PET-OMat-S (machine-learned potential) predicts that Ti2Pt2AlP (R3m) has a lowest optical phonon frequency at Γ (imaginary shown as negative) of 76.50 cm^-1.
rev-vdW-DF2 predicts that SnSb2Se2Te2 (R3m) has an average volume per atom of 29.8 Å^3/atom.
DFT-LDA gives MgCd3Te4 (P3m1) (+2% uniaxial strain along [11-20]) a strain energy per atom of 1.532 meV/atom and a longitudinal stress in uniaxial tension (+) or compression (−) of 0.769 GPa.
LAK gives NbW3Se8 (P-6m2) (remark: doubtful: it includes the strain energy of another functional's geometry) a formation energy of -0.57 eV per atom.
DFT (PBEsol) gives defect chalcopyrite HgGa2S4 (+2% strain along the [001] axis, no transverse cell relaxation) a hole effective mass (harmonic mean over directions) of 0.385 m_0, a strain energy per atom of 1.420 meV/atom and a longitudinal stress in uniaxial tension (+) or compression (−) of 1.192 GPa.
DFT (PBEsol) predicts that GaP (R-3m) (+2% biaxial strain parallel to (11-20)) (remark: doubtful) has an orientationally averaged electronic relative permittivity εr,∞ of 13.07 and a zero-frequency electronic refractive index (directional average) of 3.615. In experiments on unstrained GaP (zinc blende, F-43m), the refractive index is 3.452 (at 545 nm). In experiments on unstrained GaP (zincblende, F-43m), the electronic permittivity is 9.03.
DFT (PBE) gives Sb2Ga3As5 (Cm) (remark: doubtful: the cells may differ in a second way, such as a distortion that only some of them made, so their differences needn't come from the stated change) a density of states within about 0.2 eV of the Fermi energy of 0.250 states/eV per atom.
r2SCAN meta-GGA predicts that Cs3CeBr6 (Fm-3m) (at 1.5 GPa) has a net spin moment of 0.10 μ_B/atom.